Within RPBE, fcc Cu Σ11 (113)[1-10] symmetric tilt grain boundary containing B solute (one segregated atom for every 0.85 nm² of boundary) (remark: only its sign in r2SCAN was checked against measurements) is found to have a Rice-Wang change in work of separation per solute atom, solute left in its as-cleaved position (negative if embrittling) of 0.43 eV.
Within RPBE, C at the coincidence interface of Cu(111) with Ti-terminated TiN(111) (one solute atom per 0.66 nm², matched at 4:3 surface cells, rotated by 30°, TiN strained by -2.4% and -2.4%) (remark: the same calculation in r2SCAN missed its lab check; an idealized interface, with no sites tried inside the TiN; the conductor would break within itself first) is found to have a Δ(2γ_int) per solute atom in the Rice-Wang model, solute on the TiN fracture surface (negative = embrittling) of -0.24 eV.
Within RPBE, silicon substituting for aluminum at the Σ7 (321)[-111] symmetric tilt grain boundary in CsCl-type RuAl (one segregated atom for every 1.00 nm² of boundary) (remark: not checked against measurements) is found to have an effect of solute on work of separation, per solute atom, Rice-Wang (positive = cohesion-enhancing, negative = embrittling), ground-state solute site on either fracture surface of 0.12 eV.
tantalum substituted for aluminum at the (101)[010] symmetrical tilt grain boundary in theta-CuAl$_2$ (one segregated atom for every 0.92 nm² of boundary) was studied in DFT-PBEsol (remark: not checked against measurements; a lower structure of the clean boundary exists), where its effect of solute on work of separation, per solute atom, Rice-Wang (positive = cohesion-enhancing, negative = embrittling), ground-state solute site on either fracture surface equals 0.23 eV.
Within DFT-r2SCAN, interstitial H at the coincidence interface of NiAl(110) with Si-terminated 3C-SiC(111) (one solute per 1.16 nm² of interface, lattice-matched at 10:14 surface cells with a 10.9° twist, mismatch strain of 1.4% and -0.6% taken up by SiC) (remark: this method missed its lab check; an idealized interface, with no sites tried inside the SiC; includes a transfer of charge that parted faces wouldn't have) is found to have a Δ(2γ_int) per solute atom in the Rice-Wang model, solute on the SiC fracture surface (negative = embrittling) of -1.66 eV and a change in ideal work of separation per unit area on solute segregation, solute remaining on the SiC surface of -0.23 J m⁻².
Within RPBE, Cl substituting for Si at the coincidence interface of tetragonal MoSi2(110) with N-terminated TiN(111) (one solute atom per 0.71 nm², matched at 4:9 surface cells, rotated by 0.1°, TiN strained by 0.9% and 0.6%) (remark: the same calculation in r2SCAN missed its lab check; an idealized interface, with no sites tried inside the TiN; the fracture surfaces are metastable) is found to have a Δ(2γ_int) per solute atom in the Rice-Wang model, solute on the MoSi$_2$ fracture surface (negative = embrittling) of -3.34 eV.
N at the coincidence interface of Rh(111) with N-terminated WC-type TaN(0001) (one solute per 1.00 nm² of interface, lattice-matched at 16:13 surface cells with a 13.9° twist, mismatch strain of 1.5% and 1.5% taken up by TaN) was studied in RPBE (remark: the same calculation in r2SCAN missed its lab check; an idealized interface, with no sites tried inside the TaN; the fracture surfaces are metastable), where its solute-induced change in the work of separation per solute atom in the Rice-Wang model, solute on the Rh side after fracture (negative = embrittling) equals -1.79 eV.
phosphorus substituted for nickel at the (110) twin boundary in MnP-structured NiSi (one segregated atom for every 0.68 nm² of boundary) was studied in RPBE (remark: not checked against measurements; the fracture surfaces are metastable), where its effect of solute on work of separation, per solute atom, Rice-Wang (positive = cohesion-enhancing, negative = embrittling), ground-state solute site on either fracture surface equals -2.65 eV.